crystal & space group & method & result \\
\hline
CsNiC2N2Br & I4/mmm & r²SCAN & G_VRH 15.29 GPa; E_Hill 40.06 GPa; elastic modulus C11 101.6 GPa; elastic modulus C12 64.45 GPa; elastic modulus C13 8.57 GPa; elastic modulus C33 31.23 GPa \\
rhombohedral Ag6NbTa2 & No. 166 & PET-OMat-S (machine-learned potential) & G_VRH 51.22 GPa; E_Hill 136.4 GPa; maximum zone-centre vibrational frequency of the computational cell 193.0 cm⁻¹; formation energy referenced to the P6/mmm phases of NbAg2 and TaAg2 -1.869 meV per atom; ν_VRH 0.331; aggregate compressional wave velocity VP 4.175 km/s \\
cubic Pd3Te4 & No. 227 & PET-OMAD-S (machine-learned potential) & G_VRH 16.48 GPa; E_Hill 46.41 GPa; elastic modulus C11 111.1 GPa; elastic modulus C12 70.83 GPa; elastic modulus C44 14.41 GPa; ν_VRH 0.408 \\
monoclinic ZnCd2S2Te & No. 8 & PET-OMat-S (machine-learned potential) & G_VRH 18.43 GPa; E_Hill 49.06 GPa; ν_VRH 0.331; aggregate compressional wave velocity VP 3.843 km/s; aggregate shear-wave velocity VS 1.931 km/s; Debye temperature (elastic) 214.9 K \\
Ti2Ta2Pt4Al3Cu5 & Fmm2 & PET-OMat-S (machine-learned potential) & G_VRH 47.99 GPa; E_Hill 130.9 GPa; maximum zone-centre vibrational frequency of the computational cell 355.9 cm⁻¹; ν_VRH 0.364; aggregate compressional wave velocity VP 4.409 km/s; aggregate shear-wave velocity VS 2.039 km/s \\
Sn4Si3Ge & P3m1 & GFN1-xTB (tight binding) & G_VRH 22.32 GPa; E_Hill 60.42 GPa; maximum zone-centre vibrational frequency of the computational cell 481.1 cm⁻¹; formation energy referenced to the P63/mmc phases of SnGe and SnSi -43.44 meV per atom; ν_VRH 0.354; empirically estimated Vickers hardness 3.370 GPa \\
orthorhombic FeWMnB2 & No. 65 & SevenNet-l3i5 (machine-learned potential) & G_VRH 107.7 GPa; E_Hill 286.6 GPa; maximum zone-centre vibrational frequency of the computational cell 710.5 cm⁻¹; formation energy referenced to the P4/mbm phases of Mn2FeB2 and W2FeB2 19.48 meV per atom; ν_VRH 0.331; aggregate compressional wave velocity VP 6.271 km/s \\
monoclinic AgNa2Cl3 & No. 12 & LDA & G_VRH 15.37 GPa; E_Hill 41.05 GPa; ν_VRH 0.335; aggregate compressional wave velocity VP 4.164 km/s; aggregate shear-wave velocity VS 2.073 km/s; Debye temperature (elastic) 254.6 K \\
Ca3ScCu3Au & I4/mmm & SevenNet-0 (machine-learned potential) & G_VRH 19.48 GPa; E_Hill 51.99 GPa; maximum zone-centre vibrational frequency of the computational cell 197.2 cm⁻¹; formation energy referenced to the P4/mmm phases of Ca3ScAu4 and Ca3ScCu4 10.67 meV per atom; ν_VRH 0.335; aggregate compressional wave velocity VP 3.829 km/s \\
tetragonal AlPdBaSi2 & No. 119 & PET-OMAD-S (machine-learned potential) & G_VRH 41.02 GPa; E_Hill 105.1 GPa; elastic modulus C11 136.2 GPa; elastic modulus C12 41.43 GPa; elastic modulus C13 62.37 GPa; elastic modulus C33 113.8 GPa \\
MgRh4In3 & I4/mmm & SevenNet-0 (machine-learned potential) & G_VRH 40.61 GPa; E_Hill 111.8 GPa; elastic modulus C11 222.0 GPa; elastic modulus C12 95.34 GPa; elastic modulus C13 136.3 GPa; elastic modulus C33 180.5 GPa \\
In8As3Sb5 & P-1 & PET-OMAD-S (machine-learned potential) & G_VRH 19.29 GPa; E_Hill 51.83 GPa; ν_VRH 0.344 \\
Co2Ag2Cu & R3m & EAM (force field) & G_VRH 44.13 GPa; E_Hill 120.0 GPa; elastic modulus C11 215.6 GPa; elastic modulus C12 110.5 GPa; elastic modulus C13 98.25 GPa; elastic modulus C33 234.1 GPa \\
tetragonal CoRhSrAs2 & No. 119 & PET-OMat-S (machine-learned potential) & G_VRH 24.31 GPa; E_Hill 65.42 GPa; elastic modulus C11 124.8 GPa; elastic modulus C12 41.33 GPa; elastic modulus C13 61.46 GPa; elastic modulus C33 72.67 GPa \\
monoclinic Ir2Sb2SeS & No. 4 & PET-OMAD-S (machine-learned potential) & G_VRH 85.89 GPa; E_Hill 214.4 GPa; maximum zone-centre vibrational frequency of the computational cell 354.4 cm⁻¹; formation energy referenced to the P213 phases of IrSbSe and IrSbS 10.24 meV per atom; ν_VRH 0.248; aggregate compressional wave velocity VP 4.877 km/s \\
tetragonal AgPdZr & No. 107 & MACE-MPA-0 (machine-learned potential) & G_VRH 48.13 GPa; E_Hill 129.1 GPa; elastic modulus C11 154.2 GPa; elastic modulus C12 129.4 GPa; elastic modulus C13 99.07 GPa; elastic modulus C33 267.7 GPa \\